DFT results

PBEsol (partly with r²SCAN force constants) + T-matrix and Boltzmann transport predicts that Pt on In's site in ZnInGaO4 in R3m (ordered model, charge +1, no free-carrier scattering, 1e20 defects/cm³) (remark: the same calculation in r2SCAN missed its lab check on dopants that give free carriers; the defect's scattering is probably a little low; the real, disordered material conducts heat much less well) has a mean inverse phonon lifetime at 0.5 THz from defect-induced force-constant changes alone of 0.012 ns⁻¹, a mean inverse phonon lifetime at 1 THz from defect-induced force-constant changes alone of 0.18 ns⁻¹ and a mean inverse phonon lifetime at 1.5 THz from defect-induced force-constant changes alone of 0.99 ns⁻¹. HSE06 (partly with r²SCAN force constants) + T-matrix and Boltzmann transport predicts that B_{In} in bixbyite diindium trioxide (B displaced from the C2 In site on relaxation, q = +2, without phonon-carrier scattering, 1×10²⁰ defects/cm³) (remark: the same calculation in r2SCAN missed its lab check on dopants that give free carriers; the defect's scattering is probably a little low) has a mean inverse phonon lifetime at 0.5 THz from defect-induced force-constant changes alone of 0.13 ns⁻¹, a mean inverse phonon lifetime at 1 THz from defect-induced force-constant changes alone of 2.4 ns⁻¹, a mean inverse phonon lifetime at 1.5 THz from defect-induced force-constant changes alone of 16 ns⁻¹, a mean inverse phonon lifetime at 2 THz from defect-induced force-constant changes alone of 66 ns⁻¹, a mean inverse phonon lifetime at 3 THz from defect-induced force-constant changes alone of 140 ns⁻¹ and a mean inverse phonon lifetime at 4 THz from defect-induced force-constant changes alone of 130 ns⁻¹.